First-principles data

compound, symmetry, case, theory, remark, result
CdFe2Ti, P4/mmm, -, MS1, doubtful, formation energy -0.01 eV/atom
C16H15, P-1, at 1.5 GPa, rVV10, without LO-TO splitting, highest zone-center phonon 3129 cm-1